DFT results

We ran r2SCAN-L on a neutral vacancy on the La sublattice in Mg8LaAg4 (I4/mmm) (52-atom supercell, referenced to the pure elements) (remark: doubtful: it includes the strain energy of another functional's geometry) and found that its formation energy is 2.37 eV. When a neutral Ag vacancy (site 1 of 4) in Ag9Zn2Al (P4/mmm) (24-atom cell, from the pure elements) is calculated with r2SCAN+D3(BJ)-ATM, the formation energy is 0.76 eV. We ran SevenNet-0 (machine-learned potential) on a neutral S antisite on the Se site (site 1 of 4) in Cd6SSe4Te (Cm) (36-atom supercell, referenced to the pure elements) and found that its formation energy is -0.01 eV. We ran r2SCAN meta-GGA on a neutral Zn antisite on the Cu site in BaCuZnAl (R3m) (32-atom supercell, referenced to the pure elements) and found that its formation energy is 0.05 eV.